tetragonal Ti$_{5}$HfN$_{6}$ (space group P4/mmm, #123), $\mathrm{Hf_{Ti}}$[0] (site 2 of 3), 48-atom cell by r²SCAN -> average outward displacement of the defect's nearest neighbors 0.036 Å, largest displacement magnitude among host-lattice atoms 0.054 Å